crystal	symmetry	functional	result
orthorhombic C8H20BNaO4	P2_12_12	r²SCAN+rVV10	energy above hull (E_hull) 108 meV atom⁻¹; atomization energy per atom 4.27 eV per atom; mass per unit volume 1.14 g/cc
orthorhombic CaAg6Al6 intermetallic	Immm	r2SCAN	computed band gap 0.00 eV
monoclinic rubidium barium neptunium selenide Rb2BaNpSe4	P2/m	r²SCAN+rVV10	Np-site μ_spin magnitude (incl. SOC) 2.92 μB; total spin magnetization with SOC 2.88 μB per formula unit
hexagonal Sr4Al5 intermetallic	P6_3/mmc	r2SCAN	real permittivity ε′ at 633 nm -0.35; imaginary permittivity ε″ at 633 nm 21